Calculated properties

Calculations on lithium calcium antimonide (LiCaSb) (Pnma, #62) with G₀W₀@r2SCAN (with r2SCAN's spin-orbit coupling added) yield a calculated G0W0+SOC direct band gap of 1.57 eV and a calculated offset of the smallest direct gap above the band gap in G0W0 with SOC of 0.00 eV.
With r2SCAN+rVV10, we obtain for ordered Mg<sub>0.2</sub>Hg<sub>0.8</sub>Te (I-4, #82) a ΔE<sub>f</sub> of -0.32 eV/atom.
Calculations on HgInGaS4 (I-4) with r²SCAN yield a density of 4.90 g/cm³, a decomposition energy (negative if stable) of 18 meV/atom and a cohesive energy of 3.15 eV/atom.
Calculations on the (120) surface of Ge4Te3S (P2/c) with r2SCAN+rVV10 yield a specific surface energy of 0.35 J/m^2.
Calculations on scandium zirconium carbide (Sc<sub>2</sub>ZrC<sub>2</sub>) (R-3m, #166) with r²SCAN yield a volume of 16.3 Å³/atom.
Calculations on Ni20Sn3B6 (Fm-3m) with r²SCAN yield a modulus of elasticity in shear of 81 GPa and a Young modulus of 218 GPa.
With r²SCAN, we obtain for intermetallic V<sub>6</sub>AuAl (110) (Pm-3, #200) a specific surface energy of 2.53 J/m^2.
With r²SCAN, we obtain for TbTiSi (P4/nmm) a ΔE<sub>f</sub> of -0.73 eV/atom.